HSE06 run on Mg0.9Zn0.1WO4 (space group P2/c), random alloy finished: calculated energy gap = 4.8 eV
HSE06 run on Ga0.9Sc0.1TaO4 (space group P2/c), random alloy finished: calculated energy gap = 5.2 eV
HSE06 run on Pt(Se₀.₁₁₄₅S₀.₈₈₅₅)₂ (space group P3̄m1), statistically disordered mixed crystal finished: calculated energy gap = 1.1 eV
HSE06 run on Bi₁₂Ge₀.₃₃₃Sn₀.₆₆₇O₂₀ (space group I23), statistically disordered mixed crystal finished: calculated energy gap = 3.5 eV
HSE06 run on Y₀.₄₉₂Ho₀.₅₀₈N (space group Fm3̄m), statistically disordered mixed crystal (remark: 4f levels left out) finished: calculated energy gap = 1.0 eV
r2SCAN+rVV10 run on rhombohedral Ag₂RhCl₆ (space group R3̄) finished: calculated energy gap = 0.0 eV
r2SCAN+rVV10 run on orthorhombic GeS (space group Pnma) finished: calculated energy gap = 1.3 eV; vs experiment: band gap 1.7 eV (orthorhombic distorted rocksalt)
r²SCAN run on orthorhombic Ca₄PNSe (space group Cmcm) finished: calculated energy gap = 1.1 eV
HSE06 run on Mo₀.₆₃₉W₀.₃₆₁Se₂ (space group P6₃/mmc), statistically disordered mixed crystal finished: calculated energy gap = 1.4 eV
HSE06 run on CuW₀.₃₇₅Mo₀.₆₂₅O₄ (space group P1̄), statistically disordered mixed crystal finished: calculated energy gap = 3.4 eV
HSE06 run on Zn₀.₅Cd₀.₅TiO₃ (space group R3̄), statistically disordered mixed crystal finished: calculated energy gap = 4.8 eV
HSE06 run on Gd0.875Y0.125TaO4 (space group C2/c), random alloy finished: calculated energy gap = 5.7 eV
r²SCAN run on cubic NbV₂O₇ (space group Pa3̄) finished: calculated energy gap = 0.0 eV
HSE06 run on La₀.₁₂₅Sc₀.₈₇₅VO₄ (space group I4₁/amd), statistically disordered mixed crystal finished: calculated energy gap = 4.1 eV
HSE06 run on HfSSe (space group P3̄m1), statistically disordered mixed crystal finished: calculated energy gap = 1.5 eV
HSE06 run on GaAlSb (Ga fraction 0.756) (space group F4̄3m), statistically disordered mixed crystal finished: calculated energy gap = 1.2 eV
r²SCAN run on florenskyite (TiFeP) finished: calculated energy gap = 0.0 eV
HSE06 run on In6W0.5Te0.5O12 (space group R-3), random alloy finished: calculated energy gap = 3.2 eV
r2SCAN+rVV10 run on orthorhombic MnF₅ (space group Pnma) finished: calculated energy gap = 0.3 eV
HSE06 run on CdTe0.257Se0.743 (space group F-43m), random alloy finished: calculated energy gap = 1.4 eV
HSE06 run on Sc0.125Y0.875VO4 (space group I41/amd), random alloy finished: calculated energy gap = 4.4 eV
r2SCAN+rVV10 run on Ca2N (space group P-3m1) finished: calculated energy gap = 0.0 eV
r²SCAN run on orthorhombic Al₄SnO₇ (space group Pmn2₁) finished: calculated energy gap = 4.0 eV
r²SCAN run on monoclinic La₂MgRhO₆ (space group P2₁/c) finished: calculated energy gap = 0.1 eV